[hybrid DFT (HSE06)] trigonal YAlTeO6 (P-31c), magnesium substitutional on yttrium (MgY) (remark: further charges may be stable): (+/0) defect level above the top of the valence band = 0.34 eV, (+/0) defect level below the bottom of the conduction band = 5.30 eV, (0/-) defect level above the top of the valence band = 0.93 eV, (0/-) defect level below the bottom of the conduction band = 4.71 eV